DFT results

Q: What does HSE06-D3(BJ)//r2SCAN+rVV10 give for the etch step (*O)2HfF2 + HF(g) → (*O)HfF3 + *OH (HF breaking the Hf-O back bond; once the site has reacted with 1 HF; Hf in place of the reacting Si atom; the site also has a dative bond to *OH) on α-cristobalite SiO2(101) with 4.9 single silanols per nm² (1.63 nm² cell) (remark: not checked against measurements; the path runs on past a lower adduct)?
A: The relative energy of the product (separated reactants = 0) is -0.44 eV.

Task: estimate the RPBE//rev-vdW-DF2 result for the dissociation of adsorbed IrF into adsorbed Ir and F on Ir(111) with 3.9 preadsorbed N atoms per nm² (lateral cell area: 1.03 nm²) (remark: this method puts whole depositions too far uphill).
Answer: reaction energy relative to isolated adsorbed species, without coadsorbate interactions 1.19 eV

Task: estimate the RPBE//rev-vdW-DF2 result for the reaction PH2* → PH* + H* on Pt(111) (remark: not checked against measurements).
Answer: reaction energy relative to isolated adsorbed species, without coadsorbate interactions -0.57 eV

Task: estimate the rev-vdW-DF2 result for the elementary step NH3* → NH2* + H* on Cl-covered Ru(0001) with 6.9 preadsorbed Cl atoms per nm² (lateral cell area: 1.02 nm²) (remark: not checked against measurements).
Answer: reaction energy relative to isolated adsorbed species, without coadsorbate interactions 0.72 eV

Task: estimate the rev-vdW-DF2//r2SCAN+rVV10 result for the etch step (*N)2(*NH)Si(CH3) + HF(g) + H2O(g) → (*N)2SiF(CH3)···*NH2 + H2O(g) (HF adding across the Si-N back bond (to *NH), with H2O as the proton's relay) on (0001)-oriented β-Si3N4 covered by NH2 and NH species at respective areal densities of 6.0 and 6.0 per nm² (1.50 nm² slab model) (remark: not checked against measurements).
Answer: energy of the separated products relative to the separated reactants 0.61 eV, reaction energy from separated reactants to separated products at the most favorable site found 0.42 eV and final-state energy relative to the separated reactants (products still adsorbed) -0.06 eV

Q: What does optB88-vdW//rev-vdW-DF2 give for the reaction Al(iPr-amd)(C2H5)2* → Al(iPr-amd)(C2H5)* + C2H5* on Al/Cu-terminated η2-CuAl(001) (axes b < c < a) (iPr-amd: N,N'-diisopropylacetamidinate) (remark: this method puts whole depositions too far uphill)?
A: The reaction energy relative to isolated adsorbed species, without coadsorbate interactions is -1.18 eV.

Q: What does RPBE//r2SCAN+rVV10 give for the ligand transfer F* + SiCl3(CH3) → Cl* + SiFCl2(CH3), which hands Cl to a top In atom (originally bonded to 3 O and 3 F) on fluorinated bixbyite In2O3(111), with 3.4 F per nm² (1.78 nm² cell) (remark: not checked against measurements)?
A: The net reaction energy including product desorption, relative to the separated reactants is -0.63 eV, the E(adsorbed products) − E(separated reactants) is -0.25 eV and the desorption energy (E_des) of the gas-phase product is -0.38 eV.

Q: What does rev-vdW-DF2 on r2SCAN+rVV10 geometries give for the reaction Si-Si + HBr → Si-Br + H-Si of one molecule with one Si-Si bond in amorphous SiOₓ with x = 1.75 (modelled as Si40O70) (at one 2.3 Å bond picked for a low product, with the attacked Si bonded to 3 O and 1 Si, and the leaving Si to 3 O and 1 Si at angles of 110°, 110° and 111° to the bond) (remark: the same calculation in r2SCAN+rVV10 missed its lab check on reaction energies; the glass is a bond-switching model)?
A: The overall reaction energy from the free gas molecule and guest-free glass to the product (negative if downhill) is -0.52 eV.

Task: estimate the r2SCAN+rVV10//rev-vdW-DF2 result for the reaction Mo(cyclo[CCHCHCHCH])* → Mo* + cyclo[CCHCHCHCH]* on Si-terminated hexagonal MoSi2(10-11) (remark: this method puts whole depositions too far uphill).
Answer: reaction energy relative to isolated adsorbed species, without coadsorbate interactions 1.87 eV

Task: estimate the RPBE//rev-vdW-DF2 result for the reaction cyclo[C(CH2CH3)CH2CH2CHCH]* → EtCpH* + H* on Al/Ru-terminated RuAl(110) (EtCpH: 1-ethylcyclopentadiene) (remark: not checked against measurements).
Answer: reaction energy relative to isolated adsorbed species, without coadsorbate interactions -0.26 eV

Task: estimate the rev-vdW-DF2 result for the surface step Si3H8* + Cl* → SiH3SiH2SiH2* + HCl* on the Ni/Si-terminated NiSi(111) surface at a preadsorbed Cl coverage of 6.9 nm⁻² (lateral cell area: 1.16 nm²) (remark: not checked against measurements; an adsorbed state may be short-lived; the layer rearranges into a higher form than its reference, and a lower one may exist).
Answer: reaction energy relative to isolated adsorbed species, without coadsorbate interactions 0.27 eV

Task: estimate the optB88-vdW//rev-vdW-DF2 result for the elementary step CH3OH* → CH2OH* + H* on Cl-covered Rh(211) with 5.6 preadsorbed Cl atoms per nm² (lateral cell area: 1.07 nm²) (remark: not checked against measurements).
Answer: reaction energy relative to isolated adsorbed species, without coadsorbate interactions 0.29 eV

Q: What does optB88-vdW//rev-vdW-DF2 give for the reaction Al(CH3CH(CH2)CH3)3Cl* → Al(CH3CH(CH2)CH3)2Cl* + CH3CH(CH2)CH3* on Al/Cu-terminated θ-CuAl2(101) (remark: this method puts whole depositions too far uphill)?
A: The reaction energy relative to isolated adsorbed species, without coadsorbate interactions is -0.75 eV.

Task: estimate the RPBE//rev-vdW-DF2 result for the reaction MoBr* → Mo* + Br* on Mo(111) (remark: this method puts whole depositions too far uphill).
Answer: reaction energy relative to isolated adsorbed species, without coadsorbate interactions 0.13 eV

Q: What does r2SCAN+rVV10//rev-vdW-DF2 give for the reaction CH2NH* → CH2* + NH* on Al-terminated NiAl(100) (remark: not checked against measurements)?
A: The reaction energy relative to isolated adsorbed species, without coadsorbate interactions is -0.35 eV.

Task: estimate the RPBE//r2SCAN+rVV10 result for the reaction O-H* + TaCl5 → O-TaCl4* + HCl (first ligand exchange) on hydroxylated hexagonal La2O3(0001) (10.0 OH nm⁻²) (lateral cell area of 1.20 nm²) (remark: not checked against measurements).
Answer: overall reaction energy, from separated reactants to separated products -1.23 eV, reaction energy excluding product desorption (separated reactants to adsorbed products) -1.30 eV and E_des of the gaseous product 0.08 eV

Task: estimate the RPBE//rev-vdW-DF2 result for HCl* + O* → OH* + Cl* on the aluminum-terminated (10-11) surface of Ni2Al3 (remark: not checked against measurements).
Answer: reaction energy relative to isolated adsorbed species, without coadsorbate interactions -1.54 eV

Task: estimate the rev-vdW-DF2 result for cleavage of AlH2I* into AlHI* + H* on a D0₂₃ ZrAl3(110) slab terminated by Al (remark: this method puts whole depositions too far uphill).
Answer: reaction energy relative to isolated adsorbed species, without coadsorbate interactions 0.20 eV

Task: estimate the rev-vdW-DF2//r2SCAN+rVV10 result for the reaction O-H* + Zr(NMe2)4 → O-Zr(NMe2)3* + HNMe2 (first ligand exchange) on OH-functionalized amorphous InGaZnO4 (6.9 groups/nm²) (lateral cell size 1.16 nm²) (remark: not checked against measurements; one patch of a glass that a learned potential made).
Answer: energy of the separated products relative to the separated reactants -1.64 eV, reaction energy from separated reactants to separated products at the most favorable site found -2.19 eV, energy change on going from infinitely separated reactants to surface-bound products, before any desorb -2.65 eV and desorption energy E_des of the gaseous product 1.01 eV

Task: estimate the rev-vdW-DF2//r2SCAN+rVV10 result for the reaction Pb (adatom) + Ge (top layer) → Pb (top layer) + Ge (adatom) (an adatom's exchange into the top layer) on clean (001) surface of germanium with 2×1 periodicity (lateral cell area of 2.56 nm²) (remark: not checked against measurements).
Answer: reaction energy 0.21 eV

Task: estimate the RPBE//rev-vdW-DF2 result for the reaction CH* → C* + H* on Si/Ti-terminated Ti5Si3(0001) (remark: not checked against measurements; the program warned about an electronic state; an adsorbed atom has sunk below the surface).
Answer: reaction energy relative to isolated adsorbed species, without coadsorbate interactions -2.71 eV

Task: estimate the rev-vdW-DF2 on r2SCAN+rVV10 geometries result for the reaction La-O + H2O → La-OH + H-O of one molecule with one La-O bond in amorphous La2Hf2O7 (at one 2.42 Å bond picked for a low transition state, with the attacked La bonded to 6 O, and the leaving O to 1 Hf and 2 La at angles of 104° and 131° to the bond) (remark: the same calculation in r2SCAN+rVV10 missed its lab check on reaction energies; a learned potential made the glass; other bonds change too; the search is unsure in glasses with a metal; the attacked bond doesn't fully break; the energy may include a settling of the glass).
Answer: overall reaction energy from the free gas molecule and guest-free glass to the product (negative if downhill) -1.08 eV

Q: What does r2SCAN on r2SCAN+rVV10 geometries give for the reaction Si-C + HCl → Si-Cl + H-C of one molecule with one Si-C bond in hydrogenated amorphous silicon carbide (SiC:H) with 42% H (modelled as Si40C44H60) (at one 1.9 Å bond picked for a low transition state, with the attacked Si bonded to 4 C, and the leaving C to 4 Si at angles of 84°, 104° and 136° to the bond) (remark: the same calculation in r2SCAN+rVV10 missed its lab check on reaction energies; the glass is a bond-switching model)?
A: The overall reaction energy from the free gas molecule and guest-free glass to the product (negative if downhill) is 0.28 eV.

Q: What does rev-vdW-DF2 give for the reaction C2H5* → C2H4* + H* on Si/Ti-terminated C54-TiSi2(131) (axes a < b < c) (remark: not checked against measurements)?
A: The reaction energy relative to isolated adsorbed species, without coadsorbate interactions is 0.14 eV.